First-principles data

PET-MAD-S 1.6 (machine-learned potential) gives BaPbBi2 in Cmcm an average volume per atom of 37.1 Å³/atom.
PBEsol+U predicts that Ti4N3O in Cmmm has an average volume per atom of 9.5 Å³/atom.
GFN1-xTB (tight binding) predicts that SbGa3P2As2 in Cm has an average volume per atom of 22.0 Å³/atom.
SevenNet-l3i5 (machine-learned potential) predicts that CdZnSSe in Pmm2 has an average volume per atom of 24.8 Å³/atom.